- α-cristobalite SiO2(101) with a single-silanol density of 4.9 nm⁻², band of the bend of OH bonded to Si (2 modes per cell) at the reacting site after the step O-MoCl4* + SiH4 → O-MoHCl3* + SiH3Cl (earlier: MoCl5 binds at O-H and loses Cl as HCl), 1.6 nm² surface cell: r2SCAN+rVV10 (remark: such values missed their lab check in r2SCAN+rVV10; noisy force constants; the product may have lower forms) intensity-weighted band center in the harmonic approximation 868 cm⁻¹